rutile-phase TiO2, (110) film at -3% biaxial strain, space group Imma, the ideal rutile cell's axes a ≤ b, single domain at 0 K and fixed strain by r2SCAN+rVV10 with PBEsol's Born charges and ε∞ (remark: this method missed its lab check; functionals give different space groups; undoped rutile TiO2 comes out much too soft) => large-signal out-of-plane permittivity over ±1 MV/cm 78.1, out-of-plane polarization change ΔP⊥ under an applied field of 1 MV/cm 6.83 μC/cm2, electrostatic energy density stored at 1 MV/cm along the film normal 3.45 J/cm³
anatase-type TiO2 with Ti-site co-doping by 4 Ga and 4 Sb per 8 formula units, lowest in energy of the arrangements tried, relaxed to σij = 0, P2/c space group, ideal anatase frame with a ≤ b, one domain, fixed-strain response at 0 K by LDA (remark: the same calculation in r2SCAN+rVV10 missed its lab check) => dielectric constant along b between fields of ±1 MV/cm 11.3, change in polarization along b on applying 1 MV/cm 0.92 μC/cm2, energy stored per unit volume in a 1 MV/cm field parallel to b 0.46 J/cm³
Al-doped rutile TiO2 with 2 Al replacing Ti and 1 O vacancy per 8 formula units, (001) film, biaxial strain η = -2%, minimum-energy configuration among those sampled, Cm space group, ideal rutile coordinates with a ≤ b, single domain, strain-clamped, at 0 K by r2SCAN+rVV10 with PBEsol's Born charges and ε∞ (remark: this method missed its lab check; undoped rutile TiO2 comes out much too soft) => large-signal out-of-plane permittivity over ±1 MV/cm 62.0, change in out-of-plane polarization from 0 to 1 MV/cm, for the stiffer sign of the field 5.18 μC/cm2, energy-storage density W at 1 MV/cm normal to the film in the stiffer sense 2.52 J/cm³
perovskite BaTiO3 with 1 Ba replaced by Mg in a supercell of 8 formula units, unstressed P4mm cell, pseudocubic setting a ≤ b ≤ c, monodomain, constant strain, 0 K by LDA (remark: the same calculation in r2SCAN+rVV10 missed its lab check; the cell is polar, so this may be a frozen ferroelectric's response) => dielectric constant along b between fields of ±1 MV/cm 117, change in polarization along b on applying 1 MV/cm 10.29 μC/cm2, energy stored per unit volume in a 1 MV/cm field parallel to b 4.52 J/cm³